DFT results

adsorbed cyclo-CCCHCHCHCH on the (100) surface of iridium by RPBE//rev-vdW-DF2 (remark: the same calculation in rev-vdW-DF2 missed its lab check) → ΔEf [CH4(g)/H2(g) reference] 6.88 eV
diffusive transport of chlorine in the bulk of tungsten by RPBE (remark: the same calculation in r2SCAN missed its lab check) → relative stability of substitutional Cl (energy above the lowest-energy Cl state there) 0.00 eV, energy of substitutional Cl paired with an W-site vacancy, relative to the lowest-energy Cl state there 1.65 eV, relative energy of the Cl interstitial or interstitialcy, referenced to the most stable Cl state there 3.78 eV
4H-SiC (P63mc), interstitial Cl, 4H polytype, charge +1, no free-carrier scattering, 1e20 defects/cm³, averaged over directions by HSE06 (partly with r²SCAN force constants) + T-matrix and Boltzmann transport (remark: the same calculation in r2SCAN missed its lab check on dopants that give free carriers; the defect's scattering is probably a little low) → decrease in the lattice contribution to the thermal conductivity at 300 K 53 %, defect contribution to the thermal resistivity at 300 K 2.4 m K/kW
regular Si-O bond near the interface of SiO2 on the polar faces of 4H-SiC (model 4), 1.4 Å into the amorphous SiO2 from interface 1, the Si face, (0001), of 4H-SiC against SiO2, total charge 0, reaction: Si-O + H2 → Si-H + H-O by RPBE (remark: one path at one site in one model; not checked against measurements) → energy of the initial state with respect to the neutral site plus free H2 0.20 eV, transition-state energy relative to the isolated neutral site and gas-phase H2 2.55 eV, energy of the reaction-path end point relative to the neutral site and H2 at infinite separation 1.68 eV
aqueous peroxyacetic-acid/HF oxidation of the Si-Ge bond in SiH2(OH)-GeH3 (a SiGe cluster model), nonconcerted oxidation, 3 additional explicit H₂O, 1 M preformed etchant complex by r²SCAN-D4/SMD//B3LYP-D4 (remark: this method missed its lab check; the change with temperature is unreliable; ωB97M-V's barriers for Ge and SiGe are far above those from measured etch rates) → log10 of the Eyring rate constant per bond (s⁻¹) at 80 °C and 1 M preassociated etchant 1.8
one Sr atom on free-standing monolayer 1T-TiS2 with two S vacancies, one in each face and as close as they can be by HSE06+rVV10 on r²SCAN+rVV10 geometries (remark: the same calculation in r2SCAN+rVV10 missed its lab check; includes a lasting relaxation of the sheet; the empty opening is metastable) → −ΔE_ads at the most stable site, relative to the free atom 4.71 eV, ETS (through-sheet penetration, free atom = 0) -2.93 eV, lowest-energy-site energy with respect to an adatom on the pristine monolayer -0.29 eV, energy of the penetration transition state referenced to the adatom on the pristine sheet 1.49 eV
beta-trisilicon tetranitride, point defect Rh_{i}, charge +2, spin 1/2, about Ci symmetry, nucleus: Si with 4 N at 1.70 to 1.78 Å, 2.84 Å from the atom with the most spin, mean of 2 alike by PBEsol on HSE06 geometries → atomic spin population (Voronoi partitioning) 0.000 electrons
clean In0.5Ga0.5As(110) slab, Mo atom (bonded to 2 O and 2 Cl, and to As of the surface) of intact adsorbed MoO2Cl2, coverage 0.69 × 10¹⁴ cm⁻² by HSE06 ΔSCF on r²SCAN+rVV10 geometries (remark: its lab check passed, but had no case like this; the alloy is an ordered stand-in; its calibration, in a metal, may not carry over; less sure, as electrons probably drifted into a level that the hole pulls down; functionals disagree widely; less sure for a transition metal in a compound) → BE(Mo 3d5/2) relative to E_vac of the surface prior to adsorption (single-line experimental calibration) 236.62 eV
hafnium diboride (P6/mmm, #191), vacancy-assisted Os migration, Hf-substitutional, in a pair with V_Hf, rich limits at Δμi = 0 or zero vacancy formation energy, whichever is reached first, without other compounds by RPBE on r²SCAN geometries (remark: the same calculation in r2SCAN missed its lab check; may not be converged with the cell's size; an upper bound; diffusion in real samples may be far faster) → diffusion activation energy at the equilibrium vacancy concentration under Hf-rich conditions 8.87 eV, diffusion activation energy at the equilibrium vacancy concentration under B-rich conditions 5.94 eV
a regular Ge-Ge bond near the interface of GeO2 on Ge(001), 1.1 Å into the Ge from interface 1, total charge 0, reaction: Ge-Ge + HCl → Ge-Cl + H-Ge by DFT-r2SCAN (remark: one path at one site in one model; may include a change elsewhere in the stack; an end point may not be fully relaxed; the path dips below its end; not checked against measurements) → backward barrier 0.54 eV, ΔE = E_final − E_initial 1.30 eV
heavily doped InAs (F-43m) with 3.12% substitution of In by Hg ([Hg] = 5.6×10²⁰ cm⁻³), periodic dopants (q = 0), undoped r2SCAN+rVV10 cell by DFT-r2SCAN (remark: the same calculation in HSE06 missed its lab check) → spin-orbit correction to the optical mass of the rigid-band host at equal hole concentration 24 %
zircon-type hafnium(IV) silicate, F_{O}–Ti_{Hf} pair, charge state -1, Cs symmetry by RPBE at r²SCAN's lattice → F–Si bond length at the defect 1.651 Å
reaction Sc(cyclo[C(CH2)CHCHCHCH])* → Sc* + cyclo[C(CH2)CHCHCHCH]* on Sc/Si-terminated ScSi(010) (axes c < a < b) by r²SCAN+rVV10//rev-vdW-DF2 (remark: this method puts whole depositions too far uphill) → reaction energy for separately adsorbed reactants and products 1.26 eV
monoclinic ZrO2 (P21/c), Ti on Zr's site next to interstitial O, charge +1, spin 1/2, about C1 symmetry, nucleus: Zr with 8 O at 2.10 to 2.37 Å, 2.2 Å from the atom with the most spin by r²SCAN on HSE06 geometries → ⁹¹Zr quadrupole coupling constant CQ -36.9 MHz, atomic spin population (Voronoi partitioning) -0.013 electrons
tetragonal (P4mm) PbZr0.5Ti0.5O3(001) sandwiched between short-circuited Rh(001) electrodes, 17 cation planes, PbO-terminated, ordered alloy, fcc Rh strained to the film, single domain by TASK on r²SCAN+rVV10 geometries (remark: the same calculation in HSE06 missed its lab check; the electrode is strained by up to 6.0%; an interface reacted) → n-type Schottky barrier with polarisation pointing away from the interface 1.40 eV, n-type Schottky barrier with polarisation pointing towards the interface 1.46 eV, hole barrier Φh at the interface with negative bound polarization charge 2.00 eV, hole Schottky barrier height with polarization pointing toward the interface 1.95 eV
the gas-phase protolysis Hf(CH3O)2(OH)2 + H2O → Hf(CH3O)(OH)3 + CH3OH by ωB97M-V//ωB97X-D3(BJ) (remark: this method missed its lab check on activation energies; the saddle lies below the separated products) → activation enthalpy at 298 K relative to the separated reactants on the singlet surface -15.5 kJ mol⁻¹
reaction Cu(CH3C(O)CHC(CH2)O)(P(CH3)3)* → Cu(P(CH3)3)* + CH3C(O)CHC(CH2)O* on Al/Cu-terminated η2-CuAl(001) (axes b < c < a) by harmonic transition-state theory on RPBE//rev-vdW-DF2 (remark: a bond is so stretched that an adsorbate may be little more than its pieces) → log10 of the forward rate constant in s⁻¹ at 200 °C 12.2, log10 of the forward rate constant in s⁻¹ at 300 °C 12.3, log10 of the forward rate constant in s⁻¹ at 400 °C 12.3
SnO2 glass, one triplet O2 molecule by rev-vdW-DF2 on r²SCAN+rVV10 geometries (remark: not checked against measurements; a learned potential made the glass; the search can miss sites where the gas takes an electron or reacts; in some cells the gas is partly an ion, which semilocal DFT favours, or some of the gas's spin passes to the glass, or a lower path may be missing, or what the saddle joins is unconfirmed, or the barrier is only a lower bound for its path, or the top is approximate, as no saddle converged, or one of the path's saddles is unconfirmed, so the barrier may be too low) → gas permeation barrier, taken as the maximum insertion energy along the easiest path through the glass with respect to the free gas (median of 5 supercells) 3.74 eV, 5-cell median of the bottleneck energy on the easiest diffusion path through the glass, relative to the most stable site 2.31 eV
mono-H-terminated Ge(111), one H per top-layer Ge, etch step (*Ge)3GeCl + HF(g) → (*Ge)2GeClF + *GeH (HF breaking the Ge-Ge back bond), 1.25 nm^2 surface supercell by RPBE//r²SCAN+rVV10 (remark: not checked against measurements) → initial-state adsorption energy E_ads (negative values indicate binding) -0.09 eV, reaction energy relative to the separated reactants 0.97 eV
amorphous SiO2 surface with 4.1 OH groups per nm², band of the symmetric Si-Cl stretch of Cl bonded to Si (one mode per cell) at the reacting site before the step O-H* + O-SiCl3* → (O)2SiCl2* + HCl (earlier: SiCl4 binds at O-H and loses Cl as HCl), supercell cross-section 1.5 nm² by DFT-PBEsol (remark: not checked against measurements; one small patch, and a learned potential made the glass; less sure, as it couples to atoms that were held) → out-of-plane IR intensity per cell 13 km/mol
amorphous GeSe2, one CO2 molecule, at one cell's bottleneck, centred 2.13 Å from the nearest atom of the undisturbed glass, closest contact O to Se 2.97 Å by r²SCAN+rVV10 (remark: a learned potential made the glass) → hop length d over the migration barrier 5.5 Å, max net atomic shift over the hop (glass atoms only) 0.9 Å, energy barrier for that single jump from its higher-energy side at coarser settings 0.07 eV, ETS − E(deeper site) for that single hop at coarser settings 0.61 eV
a-In–Ga–Zn–O with cation ratio In:Ga:Zn = 1:3:2, O atom (bonded to 1 In and 2 Ga; 3.05 Å from the defect) at interstitial H (charge -1; as a hydroxyl; nearest metals Zn at 2.4 Å, Ga at 2.4 Å, In at 2.7 Å, Zn at 2.8 Å and Zn at 2.8 Å) by DFT-r2SCAN (remark: not checked against measurements; a learned potential made the glass; metals trap two of the electrons, and in HSE06 such forms are almost never as stable as charge +1; without the cell's charged background, about 0.2 eV higher per unit of positive charge; with the core hole its sign may differ) → initial-state O 1s core-level binding energy shift relative to the O average in the defect-free film -0.24 eV, defect-induced initial-state shift in the O 1s binding energy of the same atom -0.36 eV
gas-phase ligand-exchange reaction CuI + Al(CH3)2Cl → CuCl + Al(CH3)2I by PBE0-D3(BJ)//ωB97X-D3(BJ) (remark: not checked against measurements) → enthalpy of reaction at 298 K 55.0 kJ mol⁻¹
reaction Ti(CH3CH(CH3)O)* → Ti(CH3CH(CH2)O)* + H* on Si/Ti-terminated Ti5Si3(0001) by optB88-vdW//rev-vdW-DF2 (remark: the same calculation in rev-vdW-DF2 missed its lab check; the program warned about an electronic state) → ETS − EIS, with the adsorbed reactant as initial state 0.68 eV
dissociation of adsorbed Co(CH2CHCH2) into Co* and CH2CHCH2* on Co/Si-terminated CoSi2(110) by optB88-vdW//rev-vdW-DF2 (remark: the same calculation in rev-vdW-DF2 missed its lab check) → ETS − EIS, with the adsorbed reactant as initial state 0.54 eV
monoclinic hafnium dioxide, Mg_{Hf}–Ti_{Hf} pair, M_tot = 0 μ_B at q = 0, M_tot = 1 μ_B at q = -1, metastable state at q = 0 by DFT-HSE06 (remark: may be a broken-symmetry spin state; one charge is never the lowest (negative U)) → acceptor ionization energy (0/-) 0.57 eV, Ec − ε(0/-) 5.15 eV
amorphous indium zinc oxide with an atomic In:Zn ratio of 2:1, O atom (bonded to 3 In and 1 Zn at 2.05 to 2.18 Å), pristine, quenched model 8 by LAK on r²SCAN geometries (remark: such values missed their lab check; a learned potential made the glass) → ¹⁷O quadrupole coupling C_Q (eQV_zz/h) -1.13 MHz
reaction MoH2(EtCp)2* → MoH(EtCp)2* + H* on Mo(110) precovered with 9.1 H per nm², cell cross-section 1.75 nm^2 by harmonic transition-state theory on RPBE//rev-vdW-DF2 (remark: an adsorbate's ring lies on the surface, and has nearly left its metal; may be too fast, as any rise to the separated fragments isn't counted) → log10 of the forward rate constant in s⁻¹ at 200 °C 10.2, log10 of the forward rate constant in s⁻¹ at 300 °C 10.7, log10 of the forward rate constant in s⁻¹ at 400 °C 11.0
the gas-phase dissociative electron attachment e⁻ + SePh2 → SePh + Ph⁻ by ωB97M-V//ωB97X-D3(BJ) (remark: not checked against measurements) → minimum energy thermochemically required for the reaction at 0 K 1.92 eV
Si3Ge in the P-4m2 structure with 2.08% substitution of Si by Mn (7.5×10²⁰ cm⁻³), ordered-alloy crystal, periodically repeated neutral dopant, C2v site next to 2 Si and 2 Ge, fixed undoped r2SCAN cell, no spin–orbit coupling by TASK on r²SCAN geometries (remark: not checked against measurements; another form is close in energy, and other methods may prefer it; its carriers are neither clearly free nor bound; the valence band edge is ill-defined) → calculated center of gravity of the majority-spin in-gap impurity band relative to the valence-band maximum 0.28 eV, calculated lower edge of the majority-spin in-gap impurity band relative to the VBM 0.09 eV, calculated top of the majority-spin in-gap impurity band relative to the VBM 0.60 eV, fractional occupation of the majority-spin impurity band in the band gap 8 %, projection of the spin-up (majority) in-gap impurity band onto the Mn atom 21 %, contribution from the neighbours of Mn to the impurity band in the band gap (majority spin) 29 %
pristine Cu(100), O atom (bonded to H and C, and to Cu of the surface; donating an H bond to O) of intact adsorbed acetylacetone (enol), coverage 0.99 × 10¹⁴ cm⁻² by RPBE ΔSCF on r²SCAN+rVV10 geometries (remark: not checked against measurements) → core-level O 1s binding-energy shift (relative to O bonded to H and C in gaseous Hacac, after adding the adsorbate-free surface's work function) -2.05 eV
Si(111) surface with H termination, reaction Ga(CH3)3(g) + H* → Ga(CH3)2* + CH4(g) (exchange with a surface group; the two bonds swap partners) at a surface Si atom, periodic surface cell, 1.15 nm² by transition-state theory on r²SCAN+rVV10 (remark: not checked against measurements) → lg(k/s⁻¹), adsorbed state → TS, at 800 °C 6.4, lg(k/s⁻¹), adsorbed state → TS, at 1000 °C 7.3